Computed values

* Sc3C2F (space group P-3m1): WC theoretical band gap E_g 0.35 eV
* ScGa2AlN4 (space group P3m1), +3.6% biaxial strain in the (0001) plane, other dimensions held: LDA theoretical band gap E_g 1.96 eV
* barium titanate (BaTiO3) (space group Pm-3m), in the unit cell of SrTiO3: B3LYP theoretical band gap E_g 3.58 eV [expt.: unstrained BaTiO3 (Pm-3m): band gap 3.41 eV (thermal gap from high-temperature equilibrium conductivity (above 600 C), conductivity minimum vs PO2)]
* KLaHf2O6 (space group P4/mmm): r2SCAN theoretical band gap E_g 4.05 eV